Calculated properties

1. wolframite-type gallium tantalate: Hartree-Fock+SOC K_0 253 GPa
2. Sr2IrN2 [I4/mmm]: r²SCAN+SOC volume 19.1 Å³ per atom
3. RaS2 [C2/c]: HSE12s (remark: doubtful) directional harmonic mean hole mass ⟨1/m_h*⟩⁻¹ 1.464 m_e
4. NbMo6(0001) surface [R-3m], slab thickness = 6.4 Å: LDA density of states N(E) averaged over approximately E_F ± 0.2 eV 1.039 states/eV per atom
5. LiSrCrF6 [P312], neutral interstitial Cr (Cr_i), cell size N_atoms = 27: r²SCAN maximum displacement of a host atom from its unrelaxed position 0.354 angstrom
6. perovskite strontium hafnium sulfide(1 0 0) surface, slab thickness = 14.1 Å: HSE VBM depth below vacuum 6.70 eV
7. RuSn2 [I4/mcm], Pd atom occupying a Ru lattice site (PdRu), 1 out of 8: GGA-PBEsol substitution energy -0.98 eV
8. CaPtP(11-20) surface [P-6m2], slab thickness = 22.1 Å: r²SCAN+D3(BJ)+SOC computed VBM–CBM gap 0.00 eV